{"compound": "Tl3MnO6", "space_group": "R-3", "method": "r2SCAN", "dNN(Mn–O) [angstrom]": 1.92, "dNN(Tl–O) [angstrom]": 2.22}
{"compound": "monoclinic Tl3Ce2NpS6", "space_group": "C2/m, No. 12", "method": "r2SCAN+rVV10", "dNN(Np–S) [angstrom]": 2.81, "dNN(Ce–S) [angstrom]": 2.86, "dNN(Tl–S) [angstrom]": 3.23}
{"compound": "monoclinic Pd4Pt3Sn", "space_group": "C2/m, No. 12", "method": "r2SCAN", "dNN(Pd–Pt) [angstrom]": 2.77, "dNN(Pd–Sn) [angstrom]": 2.79}
{"compound": "Rb2MnPo2S6", "space_group": "P63/mcm", "method": "r2SCAN+rVV10", "dNN(Mn–S) [angstrom]": 2.62, "dNN(Po–S) [angstrom]": 2.74, "dNN(Rb–S) [angstrom]": 3.36}
{"compound": "monoclinic K2YUTe4", "space_group": "P2/m, No. 10", "method": "r2SCAN+rVV10", "dNN(Y–Te) [angstrom]": 3.11, "dNN(U–Te) [angstrom]": 3.17, "dNN(K–Te) [angstrom]": 3.46}
{"compound": "orthorhombic KNiAsO4·H2O", "space_group": "Pmn21, No. 31", "method": "r2SCAN+U", "dNN(H–O) [angstrom]": 0.98, "dNN(As–O) [angstrom]": 1.67, "dNN(Ni–O) [angstrom]": 2.02, "dNN(K–O) [angstrom]": 2.67}
{"compound": "monoclinic K4(Se2)(SeH)2", "space_group": "C2/m, No. 12", "method": "r2SCAN+rVV10", "dNN(H–Se) [angstrom]": 1.47, "shortest Se–Se bond length [angstrom]": 2.40, "dNN(K–Se) [angstrom]": 3.22}
{"compound": "monoclinic CsLiNpBr5", "space_group": "C2/c, No. 15", "method": "r2SCAN+U", "dNN(Li–Br) [angstrom]": 2.55, "dNN(Np–Br) [angstrom]": 2.90, "dNN(Cs–Br) [angstrom]": 3.54}
{"compound": "triclinic Ba4TiN4", "space_group": "P-1, No. 2", "method": "r2SCAN", "dNN(Ti–N) [angstrom]": 1.95, "dNN(Ba–N) [angstrom]": 2.64}
{"compound": "orthorhombic Fe2Co", "space_group": "Cmmm, No. 65", "method": "r2SCAN", "dNN(Fe–Co) [angstrom]": 2.45, "shortest Fe–Fe bond length [angstrom]": 2.46}
{"compound": "CdIn2Po4", "space_group": "I-4", "method": "r2SCAN+rVV10", "dNN(In–Po) [angstrom]": 2.90, "dNN(Cd–Po) [angstrom]": 2.92}
{"compound": "tetragonal CaMg4Ge3", "space_group": "P4/mmm, No. 123", "method": "r2SCAN", "shortest Ge–Ge bond length [angstrom]": 2.50, "dNN(Mg–Ge) [angstrom]": 2.71, "dNN(Ca–Ge) [angstrom]": 3.40}
{"compound": "triclinic Cu3TiF8", "space_group": "P1, No. 1", "method": "r2SCAN+U", "dNN(Ti–F) [angstrom]": 1.86, "dNN(Cu–F) [angstrom]": 1.89}
{"compound": "cubic SrYMgIn", "space_group": "F-43m, No. 216", "method": "r2SCAN", "dNN(Sr–Mg) [angstrom]": 3.39, "dNN(Y–In) [angstrom]": 3.39}
{"compound": "monoclinic PbInS2Cl", "space_group": "P21/m, No. 11", "method": "r2SCAN+rVV10", "dNN(In–Cl) [angstrom]": 2.42, "dNN(In–S) [angstrom]": 2.44, "dNN(Pb–S) [angstrom]": 2.77}
{"compound": "monoclinic C12H8N2O7S", "space_group": "Cc, No. 9", "method": "r2SCAN+rVV10", "dNN(C–H) [angstrom]": 1.08, "dNN(O–N) [angstrom]": 1.22, "shortest C–C bond length [angstrom]": 1.38, "dNN(C–O) [angstrom]": 1.40, "dNN(O–S) [angstrom]": 1.43}
{"compound": "Rb2HgSe", "space_group": "Fm-3m", "method": "r2SCAN+rVV10", "dNN(Rb–Hg) [angstrom]": 3.53, "dNN(Rb–Se) [angstrom]": 3.53}
{"compound": "TlZnAlF6", "space_group": "Imma", "method": "r2SCAN", "dNN(Al–F) [angstrom]": 1.79, "dNN(Zn–F) [angstrom]": 1.99, "dNN(Tl–F) [angstrom]": 2.74}
{"compound": "HfOsIrGa", "space_group": "F-43m", "method": "r2SCAN", "dNN(Hf–Ir) [angstrom]": 2.72, "dNN(Hf–Os) [angstrom]": 2.72, "dNN(Os–Ga) [angstrom]": 2.72}
{"compound": "tetragonal Fe5NiRh2", "space_group": "I4/mmm, No. 139", "method": "r2SCAN", "shortest Fe–Fe bond length [angstrom]": 2.49, "dNN(Fe–Ni) [angstrom]": 2.49, "dNN(Fe–Rh) [angstrom]": 2.56}
{"compound": "rhombohedral K8AuI3Br4", "space_group": "R-3m, No. 166", "method": "r2SCAN+rVV10", "dNN(K–Br) [angstrom]": 3.28, "dNN(K–Au) [angstrom]": 3.39, "dNN(K–I) [angstrom]": 3.45}
{"compound": "tetragonal Fe4Al3", "space_group": "I4/mmm, No. 139", "method": "r2SCAN", "shortest Fe–Fe bond length [angstrom]": 2.49, "dNN(Fe–Al) [angstrom]": 2.52}
{"compound": "monoclinic Ca3YZr2N6", "space_group": "C2/m, No. 12", "method": "r2SCAN", "dNN(Zr–N) [angstrom]": 2.26, "dNN(Y–N) [angstrom]": 2.38, "dNN(Ca–N) [angstrom]": 2.43}
{"compound": "tetragonal UOs4B4", "space_group": "I41/acd, No. 142", "method": "r2SCAN", "shortest B–B bond length [angstrom]": 1.80, "dNN(Os–B) [angstrom]": 2.14, "dNN(U–Os) [angstrom]": 2.93}